- TiSi2 (Fddd), Sc on Si's site: r2SCAN Bader charge on Sc 1.30 e, Sc site moment, m(Sc) 0 μB, relaxation volume 11.2 Å³, d_min(Sc-Si) 2.66 Å, d_min(Sc-Ti) 2.69 Å
- tetragonal Ru-Al compound Ru2Al3 (I4/mmm), scandium at the ruthenium position: r2SCAN Bader charge on Sc 1.33 e, Sc site moment, m(Sc) 0 μB, relaxation volume 9.6 Å³, d_min(Sc-Ru) 2.65 Å, d_min(Sc-Al) 2.74 Å
- cubic Ag (Fm-3m), scandium diffusion by exchange with a vacancy, on Ag's site, paired with a vacancy of Ag: r2SCAN Bader charge on Sc at the saddle point 1.61 e, magnetic moment of Sc at the transition state 0 μB, relaxation volume at the saddle point 0.9 Å³, shortest Sc–Ag separation in the transition-state geometry 2.87 Å
- PtAl2 (Fm-3m), Sc on Pt's site: r2SCAN Bader charge on Sc 1.28 e, Sc site moment, m(Sc) 0 μB, relaxation volume 11.2 Å³, d_min(Sc-Al) 2.83 Å, d_min(Sc-Pt) 3.33 Å